DFT results

With r2SCAN molecular dynamics, we obtain for one impact of a neutral 50 eV Ar atom on aminated monoclinic HfO2(001), with 3.8 bridging NH2 and 3.8 bridging OH per nm², after adding 3.8 HF per nm² (incident along the normal, on a line that passes 0.12 Å from F 0.3 Å above the top and 1.94 Å from Hf 0.8 Å below the top, slab at 0 K) (remark: not checked against measurements; one trajectory, not a mean) a final polar angle of the scattered Ar atom relative to the surface normal of 3 deg and an Ar scattering angle on reflection (0 = undeflected) of 177 deg.
With HSE06 on r2SCAN geometries, we obtain for an O atom (bonded to 4 Zn; 3.50 Å from the defect) at an O vacancy (charge +2; the missing O was bonded to 1 Ga and 2 Zn; nearest metals Zn at 1.8 Å, Ga at 2.4 Å, Zn at 2.5 Å, Zn at 2.7 Å and Ga at 2.8 Å) in In-Ga-Zn oxide (amorphous, 1:3:6 metal atomic ratio) (remark: such values missed their lab check; a learned potential made the glass; includes a lasting rearrangement of the glass) a nuclear quadrupole coupling constant C_Q of ¹⁷O of -2.85 MHz.
Calculations on Mn on Ge's site in diamond-cubic Ge (Fd-3m) (at the measured lattice, charge -1, spin 2, about Cs symmetry, nucleus: Ge with 3 Ge at 2.42 to 2.46 Å and 1 Mn at 2.46 Å, 2.46 Å from the atom with the most spin, mean of 2 alike) with DD-PBE0 on HSE06 geometries yield a local spin population from Voronoi analysis of -0.014 electrons.
Calculations on a nearest-neighbor Va<sub>O</sub>–B<sub>Si</sub> pair in sinoite (Si<sub>2</sub>N<sub>2</sub>O) (energetically preferred configuration in each charge state) with HSE06 hybrid DFT (remark: the supercell may bias an open shell's anisotropy; not checked against measurements) yield a dE_f/dε for biaxial strain in the (001) plane, tension positive, q = 0 of 13 meV/% and a slope of defect formation energy vs. axial tensile strain, uniaxial stress in the [100] direction, q = 0 of -23 meV/%.
Calculations on a Ga atom (bonded to 3 Cl, and to O of the surface) of intact adsorbed GaCl3 on Ir(111), with a quarter layer of O in fcc hollows (2×2) (coverage 0.98 per nm²) with r2SCAN on r2SCAN+rVV10 geometries (remark: at best metastable, as a reacted form is lower) yield a Bader effective charge of gallium in the ground state of 1.66 e, a Bader charge on core-ionised Ga, counting the hole's positive charge of 1.89 e and an adsorbate's uptake of Bader electrons in response to core ionisation (overstates the charge transfer) of 0.56.
With r2SCAN+rVV10, we obtain for the reaction Al(CH3)3(g) → Al(CH3)2* + CH3* (dissociative adsorption; Al(CH3)2 goes to the P atom and CH3 to the In atom) at two top atoms that face each other across a trough (bare In and bare P) on clean InP(110) surface (in-plane supercell area of 1.47 nm²) a ZPE(adsorbed pre-reaction complex) − ZPE(separated reactants) of 0.02 eV.
With HSE06 (partly with r2SCAN force constants) + T-matrix and Boltzmann transport, we obtain for a Mg<sub>Ga</sub> center in rhombohedral ZnInGaO<sub>4</sub> (No. 160) (modeled as ordered, q = -1 defects at 1E20/cm³, no phonon scattering by electrons or holes) (remark: the same calculation in r2SCAN missed its lab check on dopants that give free carriers; the real, disordered material conducts heat much less well) a mean phonon-defect scattering rate τ⁻¹ at 1.5 THz from the mass perturbation V<sub>M</sub> alone of 0.20 ns⁻¹ and a mean phonon-defect scattering rate τ⁻¹ at 4 THz from the mass perturbation V<sub>M</sub> alone of 2.7 ns⁻¹.
Calculations on B on Si's site next to N on O's site in alpha-quartz SiO2 (P3221) (in its lowest form at each charge) with HSE06 hybrid DFT (remark: the supercell may bias an open shell's anisotropy; not checked against measurements) yield a minimum eigenvalue of the elastic dipole tensor P(q = +1), electron chemical potential at the VBM (positive for a defect that expands the host) of -22.6 eV, a middle of the three eigenvalues of the elastic dipole P, charge state q = +1, Fermi level pinned at the VBM, P > 0 for expansion of -1.6 eV and a maximum eigenvalue of the elastic dipole tensor P<sub>ij</sub> for q = +1 and E<sub>F</sub> = E<sub>VBM</sub> (positive = expansive) of 7.1 eV.
Calculations on diffusion of the F<sub>N</sub>-Va<sub>N</sub> complex in zinc-blende BN (path: the lowest for long-range travel, charge +3) with HSE06 hybrid DFT (remark: the pair may not be bound; a rival form or path lies close; not checked against measurements) yield a ΔP<sub>min</sub>, lowest principal value of the transition-state elastic dipole tensor less the orientational average of the ground-state one (P > 0 for expansion) of -9.1 eV, a ΔP<sub>2</sub> (ΔP<sub>1</sub> ≤ ΔP<sub>2</sub> ≤ ΔP<sub>3</sub>), principal values of the saddle-point elastic dipole minus the orientation-averaged ground-state dipole, positive = expansive of -1.4 eV and a largest principal value of the saddle-point elastic dipole tensor relative to the orientationally averaged ground-state dipole tensor (positive for lattice expansion) of 35.7 eV.
With r2SCAN meta-GGA, we obtain for a-In-Ga-Mg-O (In:Ga:Mg = 1:1:1) containing an H_i defect (sample-averaged) (remark: a learned potential made the glass; the activation energy is too high, to judge by measurements on In-Ga-Zn oxides) a macroscopic migration barrier, highest saddle on the easiest long-range path minus deepest-site energy, q = +1 of 1.44 eV.
Calculations on the elementary step *SiHBr<sub>3</sub> → *SiBr<sub>3</sub> + *H on tetragonal-phase MoSi<sub>2</sub>(110) with mixed Mo/Si termination with optB88-vdW//rev-vdW-DF2 (remark: not checked against measurements) yield a ΔE<sub>r</sub> (each adsorbed species calculated separately) of 0.05 eV.
Calculations on interstitial fluorine atom at an I₂-type stacking fault on (0001) in hexagonal Ti (No. 194) with r2SCAN meta-GGA (remark: this method probably overstates the magnetism) yield a nearest-neighbor distance of F at the most stable fault site of 2.179 angstrom, a d<sub>NN</sub>(F) far from the fault of 2.153 angstrom and a relaxation volume Ω<sub>rel</sub> in the bulk-like region distant from the fault of 5.8 Å^3.